Formula & Symmetry & Method & Calculated band gap [eV] \\
\hline
orthorhombic C4AF & Ima2 & r²SCAN+U & 2.27 \\
trigonal AlSiSe3 & P-31m & r²SCAN+rVV10 & 2.11 \\